Simulation summary

- Nb4AlGeC2 in #187: HSEsol bulk modulus B_0 209 GPa
- RbKSc2S4 in #187: PET-MAD-S 1.6+D3(BJ) (machine-learned potential) bulk modulus B_0 54 GPa
- Ti7As in #139: PET-MAD-S 1.6 (machine-learned potential) bulk modulus B_0 98 GPa
- Mg2SnGeP4 in #82: PBEsol bulk modulus B_0 65 GPa
- Sc2TeSe in P4/mmm: PBEsol bulk modulus B_0 79 GPa
- CoLi7 in #225: r2SCAN (remark: not the ground state; doubtful) bulk modulus B_0 18 GPa
- Hf2Se3 in #12, in the Hf2S3 lattice: PBEsol bulk modulus B_0 134 GPa
- In2Zr2Se3S3 in #6: r2SCAN bulk modulus B_0 26 GPa